gas-phase reaction Ni(CO)3(thf) → Ni(CO)2(thf) + CO, thf: tetrahydrofuran by a collision-limit estimate on PBE0-D3(BJ) (remark: not checked against measurements) => upper-bound log10 k(p→∞) at 200 °C, with k in s⁻¹ 5.7, upper-bound log10 k(p→∞) at 300 °C, with k in s⁻¹ 7.8, upper-bound log10 k(p→∞) at 400 °C, with k in s⁻¹ 9.3
cubic MgO (110) slab model (rock salt, Fm-3m, 10 cation layers, no substrate), 2×2 slab, coverage of 5 H$_2$O per 50 Å² on each face by r2SCAN on r2SCAN+rVV10 geometries (remark: the same calculation in r2SCAN+rVV10 missed its lab check) => surface energy γ (mean of both faces, relative to the crystal and free H2O at 0 K) -0.66 J m-2, ΔE$_{ads}$ per H$_2$O vs. the bare slab (exothermic if negative) -1.969 eV
the reaction MoO(acac)2(OH)* → MoO2(acac)2* + H* on Mo(110), acac: acetylacetonate by r2SCAN+rVV10//rev-vdW-DF2 (remark: this method puts whole depositions too far uphill) => ΔE of reaction with adsorbates at infinite separation -0.09 eV
t-KNbO$_3$(001) (space group P4mm) between Ru-terminated RuAl(001) electrodes in short circuit, abrupt interfaces, CsCl-type RuAl strained to match a single-domain, NbO$_2$-terminated film of 17 cation planes, numbered from the film face carrying negative bound charge by r2SCAN+rVV10 (remark: not checked against measurements; the electrode is strained by up to 5.8%) => layer-averaged cation Bader charge (cation layer 7) 2.86 e, layer-averaged cation Bader charge (cation layer 8) 0.83 e, layer-averaged cation Bader charge (cation layer 9) 2.86 e, layer-averaged cation Bader charge (cation layer 10) 0.83 e, layer-averaged cation Bader charge (cation layer 11) 2.86 e, layer-averaged cation Bader charge (cation layer 12) 0.83 e